r2SCAN ΔSCF on r2SCAN+rVV10 geometries predicts that a surface Ta atom (bonded to 10 Ta, and to Cl and Si of the adsorbate; 0.1 Å above the adsorbate-free surface's top heavy atom; Ta-Ta 2.81 to 3.39 Å, Ta-adsorbate Cl 2.60 Å, Ta-adsorbate Si 2.82 Å) beside reacted SiHCl3 (split into ClSi (on Ta), H (on Ta) and 2 × Cl (on Ta)) on bare Ta(110) (coverage 0.81 per nm²) (remark: its lab check passed, but had no case like this; other products may be lower) has a core-level Ta 4f7/2 binding energy (from the Fermi level, calibrated to one measured line) of 22.25 eV, a core-level Ta 4f7/2 binding-energy shift (relative to the substrate's own line) of 0.68 eV, an initial-state part of the Ta 4f7/2 shift (relative to the substrate's own line) of 0.78 eV and a final-state (screening) part of the Ta 4f7/2 shift (relative to the substrate's own line) of -0.10 eV.

PBEsol ΔSCF on r2SCAN+rVV10 geometries predicts that a surface Ta atom (bonded to 5 N, and to O of the adsorbate; 0.6 Å below the adsorbate-free surface's top heavy atom; one of 2 alike) beside intact adsorbed EtCOOH on clean, distorted cubic TaN(100) surface (coverage 0.65 per nm²) (remark: its lab check passed, but had no case like this; the thin slab distorts; the surface is metastable, as it has a lower form; the slab is probably too thin, so it may be 0.4 eV off; its calibration, in a metal, may not carry over; at best metastable, as a reacted form is lower) has a core-level Ta 4f7/2 binding energy (from the Fermi level, calibrated to one measured line) of 23.72 eV.